Computed values

| Compound | Symmetry | Case | observed | Functional | Magnetic moment [μB/atom] |
|---|---|---|---|---|---|
| WVO<sub>4</sub> | No. 26 | in the unit cell of TiVO<sub>4</sub> | - | HSE06 | 0.33 |
| AlB2-type MnB<sub>2</sub> | - | - | saturation moment per atom = 0.0833 μB (AlB2 type, bulk magnetic measurements) | AM05 | 0.00 |